First-principles data

crystal  case  functional  remark  total aluminum spin population [electrons]  total carbon spin population [electrons]  total hydrogen spin population [electrons]  total oxygen spin population [electrons]
corundum (Al2O3)  complex formed by C on the Al site and a H interstitial defect, defect charge -1, electron spin 1/2, point symmetry ~C1  DD-PBE0 on HSE06 geometries  this charge is never the stable one  0.02  0.71  0.03  0.24